Calculated properties

DFT-r2SCAN predicts that a neutral S interstitial (S_i) in FeRbS2O8 in P-3 (simulation box of 36 atoms) (remark: not the ground state; doubtful) has a calculated maximum bandgap in the neighbourhood of the Fermi energy of 1.028 eV.